Calculated properties

## Ti6O (P-31m)
DFT (r2SCAN) results
maximum phonon frequency: 507 1/cm
mean vibrational frequency: 253 1/cm
ΘD from the first moment of the phonon DOS: 485 K
maximum phonon gap width Δω_max: 121 1/cm
zero-point energy: 47.0 meV atom⁻¹
constant-volume specific heat (Cv, 298 K): 0.502 J/(g K)

## ZrMnCa2O6 (P2_1/c)
r²SCAN+U results
maximum phonon frequency: 782 1/cm
mean vibrational frequency: 351 1/cm
ΘD from the first moment of the phonon DOS: 674 K
maximum phonon gap width Δω_max: 130 1/cm
zero-point energy: 65.3 meV atom⁻¹
constant-volume specific heat (Cv, 298 K): 0.600 J/(g K)

## WK2Br6 (I4/m)
r²SCAN+U+rVV10 results
maximum phonon frequency: 235 1/cm
frequency of the highest longitudinal optical (LO) mode at the Γ point: 233 1/cm
mean vibrational frequency: 106 1/cm
ΘD from the first moment of the phonon DOS: 203 K
maximum phonon gap width Δω_max: 37 1/cm
zero-point energy: 19.7 meV atom⁻¹

## Bi2P4O13 (C2/c)
DFT (r2SCAN) results
maximum phonon frequency: 1269 1/cm
mean vibrational frequency: 492 1/cm
ΘD from the first moment of the phonon DOS: 944 K
maximum phonon gap width Δω_max: 150 1/cm
zero-point energy: 91.5 meV atom⁻¹
constant-volume specific heat (Cv, 298 K): 0.412 J/(g K)